Computed values

Compound, Space group, Method, Bulk resistivity times mean free path along the axis where the product is largest [×10⁻¹⁶ Ω m²]
Cm2Cu2I, P-6m2, r2SCAN+rVV10, 540